Calculated properties

Q: What does rev-vdW-DF2 give for SiI2OCH(CH2N(CH3)2)(CH3) adsorbed on Ni/Si-terminated NiSi(111) precovered with 10.4 O per nm² (1.54 nm² cell) (remark: the surface itself rearranges; the layer rearranges into a lower form than its reference; an adsorbed state may be short-lived; may include a further rebuilding of the surface)?
A: The longest intra-adsorbate Si-I bond length is 2.49 Å.